DFT results

Crystal & Symmetry & System & Method & Result \\
\hline
CoAg2Cu & P2/m & +0.8% biaxial strain in the (010) plane & MACE-MPA-0 (machine-learned potential) & E(ε) − E(0) 1.154 meV atom⁻¹; mean biaxial stress (tension positive) 1.530 GPa \\
Nb4Ta2C3 & No. 164 & +1.5% uniaxial deformation along [1-100], cell otherwise fixed & SevenNet-l3i5 (machine-learned potential) & E(ε) − E(0) 3.127 meV atom⁻¹; uniaxial tensile stress (negative in compression) 4.619 GPa \\
cesium sodium indium chloride (Cs2NaInCl6) & No. 225 & (001) in-plane biaxial strain of -0.8% & optB88-vdW & E(ε) − E(0) 0.632 meV atom⁻¹; mean biaxial stress (tension positive) -0.445 GPa \\
Co4YCeSi4 & No. 12 & (001) in-plane biaxial strain of +1% & DFT-PBE & E(ε) − E(0) 2.451 meV atom⁻¹; mean biaxial stress (tension positive) 2.702 GPa \\